{"compound": "reactant complex (RC) for the abstraction RuH₂(PF₃)₄(g) + Cl(g) → RuH(PF₃)₄(g) + HCl(g)", "system": "doublet", "method": "ωB97X-D3(BJ)", "total spin population on the atoms of the first reactant": 0.63}